Computed values

cubic Al1 As4 In3 in P-43m, Be_Al defect, atomically ordered alloy / r2SCAN+rVV10 / Bader charge of the Be atom in charge state -1: 1.58 e